Cl on S's site near the interface of amorphous HfO2 on monolayer MoS2, 1.3 Å into the monolayer MoS2 from interface 1 / TASK (remark: one site in one model; a metastable level in HSE06; includes a wider rearrangement of the stack; a broken-symmetry spin state; its depth differs with its charge; the same calculation in HSE06 missed its lab check) / E$_{t}$ − E$_{V}$ (-1/-2, ML MoS$_{2}$) 1.43 eV
S vacancy in the near-interface region of amorphous SiO$_{2}$ on a single MoS$_{2}$ layer, 1.5 Å into the monolayer MoS2 from interface 2, at a site bonded to 3 Mo / HISS (remark: one site in one model; the defect moves or rebonds away from this site; not converged with the cell's size; the same calculation in HSE06 missed its lab check) / E$_{t}$ − E$_{V}$ (+1/0, ML MoS$_{2}$) 0.17 eV
Mo vacancy near the interface of h-BN on monolayer MoS2, 3.1 Å into the monolayer MoS2 from interface 2, at a site bonded to 6 S / HISS (remark: one site in one model; the carrier is trapped on other atoms nearby; not converged with the cell's size; a broken-symmetry spin state; the same calculation in HSE06 missed its lab check) / E$_{t}$ − E$_{V}$ (+1/0, ML MoS$_{2}$) 0.03 eV / E$_{t}$ − E$_{V}$ (0/-1, ML MoS$_{2}$) 0.97 eV / E$_{t}$ − E$_{V}$ (-1/-2, ML MoS$_{2}$) 1.75 eV